Simulation summary

[r2SCAN+rVV10 with HSE06 band edges] P3m1 CuScS2(11-20) on Ibam SiSe2(100): valence-band offset (CuScS2 minus SiSe2) = 1.33 eV, conduction-band offset (CuScS2 minus SiSe2) = 0.522 eV
[r2SCAN+rVV10] cubic GeTe (111) on top of InSe (0001) (P63/mmc): W_sep = 0.340 J m⁻², d_min (film–substrate) = 3.32 Å, interface dipole (ID) = -0.0664 eV
[r2SCAN+rVV10] P-3m1 TiTe2(0001) on Im-3m Na(111): W_sep = 1.04 J m⁻², d_min (film–substrate) = 3.05 Å, contact potential difference = 2.44 eV
[r2SCAN+rVV10 with HSE06 band edges] RuAl (111) on top of BaMoO4 (101) (remark: this method failed a lab check: a barrier's change between two metals on one substrate): barrier height ΦBn = 1.24 eV, barrier height ΦBp = 4.29 eV